First-principles data

When RuCuAl2 (Cmme) (+1.5% shear strain between [010] and [001]) is calculated with DFT (PBE), the mean distance to the nearest neighbour is 2.558 Å, the shortest distance from Ru to its first shell of neighbours is 2.567 Å and the longest distance from Ru to its first shell of neighbours is 3.191 Å.